First-principles data

When PbMg3V16O36 (I4) is calculated with r2SCAN+U, the formation energy is -2.46 eV per atom.

We ran r2SCAN+rVV10 on NaCHN4·H2O (Pmma) and found that its formation energy is -0.42 eV per atom.